DFT results

r2SCAN+U predicts that Ca2MnV2O8·2H2O in P-1, No. 2 has a Bader volume averaged over Ca sites of 11.9 Å3, a Bader volume averaged over Mn sites of 9.9 Å3, a Bader volume averaged over V sites of 7.4 Å3, a Bader volume averaged over O sites of 15.2 Å3 and a Bader volume averaged over H sites of 1.6 Å3.